When an Os-for-Ti substitution (OsTi) in rutile titanium dioxide (charge -1, spin 1/2, about C2h symmetry, nucleus: Ti with 6 O at 1.87 to 2.05 Å, 2.84 Å from the atom with the most spin, mean of 2 alike) is calculated with PBEsol on HSE06 geometries (remark: hardly checked against measurements for such a metal), the A_iso(⁴⁷Ti) is -0.17 MHz and the axial component of the ⁴⁷Ti hyperfine tensor, (A∥ − a_iso)/2 is -0.26 MHz.